Computed values

Calculations on alpha-O₄Sr₂V with PBEsol yield a net magnetic moment μ of 0.11 μB/atom.
With DD-r²SCANH, we obtain for tetragonal Be₂CuInTe₄ (space group I4̄2m, tetragonal) (in the unit cell of Be₂CuGaTe₄) a calculated min. direct gap of 2.283 eV.
With PBEsol, we obtain for CdZnTe2 (space group Pmm2) a calculated min. direct gap of 0.838 eV.
With PBEsol, we obtain for orthorhombic GeLa₄Pt₂Si₅ (space group Fmm2, orthorhombic) a cell volume per atom of 21.5 Å³/atom.
With PBEsol, we obtain for hexagonal PSi₂Ti₆ (space group P6̄2m, hexagonal) a density of electronic states g(E) within roughly 0.2 eV on either side of the Fermi level of 0.403 states/eV per atom, a shear modulus (VRH average) of 93.21 GPa, a Young's modulus E in the Hill approximation of 233.6 GPa, an elastic stiffness constant C11 of 289.7 GPa, an elastic stiffness constant C12 of 97.42 GPa and an elastic stiffness constant C13 of 107.0 GPa.
With PBEsol, we obtain for tetragonal AsIn₄PSb₂ (space group I4̄2m, tetragonal) an elastic stiffness constant C44 of 30.47 GPa, a Poisson's ratio (Voigt–Reuss–Hill average) of 0.297, a calculated Vickers hardness (empirical relation) of 3.571 GPa, a longitudinal sound velocity v_l (polycrystalline) of 3.860 km/s, a S-wave velocity of the polycrystalline material of 2.074 km/s and a Debye temperature Θ_D from the average sound velocity of 220.6 K.
Calculations on CsRbThGeS4 (space group P2/m) with MACE-MPA-0 (machine-learned potential) (remark: without LO-TO splitting) yield a top zone-centre optical mode of 287 cm-1.
With MACE-MPA-0 (machine-learned potential), we obtain for tetragonal Ba₄Hf₃O₁₂Sn (space group P4/mmm, tetragonal) a bulk modulus B of 152 GPa.
Calculations on Ti2CAs (space group R-3m) with r2SCAN yield a cell volume per atom of 13.4 Å³/atom.
With LDA, we obtain for Ca2Sn3O8 (space group C2/m) a cell volume per atom of 13.5 Å³/atom.
Calculations on trigonal I₆MgRbSb (space group P312, trigonal) with PET-OMat-S (machine-learned potential) yield a shear modulus (VRH average) of 4.00 GPa, a Young's modulus E in the Hill approximation of 10.47 GPa, an elastic stiffness constant C11 of 20.20 GPa, an elastic stiffness constant C12 of 9.28 GPa, an elastic stiffness constant C13 of 5.91 GPa and an elastic stiffness constant C33 of 8.72 GPa.
Calculations on orthorhombic Al₂W (space group Cmcm, orthorhombic) (P = 6 GPa) with r2SCAN yield a density of electronic states g(E) within roughly 0.2 eV on either side of the Fermi level of 0.240 states/eV per atom.
Calculations on orthorhombic O₄PtZn₂ (space group Cmmm, orthorhombic) with MACE-MPA-0 (machine-learned potential) yield a heat of formation of -1.11 eV per atom.
Calculations on HfMoGe (space group Pnma) (+1.5% biaxial strain in the (100) plane) with WC yield a density of electronic states g(E) within roughly 0.4 eV on either side of the Fermi level of 0.484 states/eV per atom.
Calculations on TaNb3As2P2 (space group Cm) with HSE06 yield a calculated E_gap of 0.00 eV.
With r²SCAN+D4, we obtain for triclinic Ag₂AlGaS₃Te (space group P1, triclinic) a ⟨ε_∞⟩ of 6.455 and a mean long-wavelength refractive index of 2.541.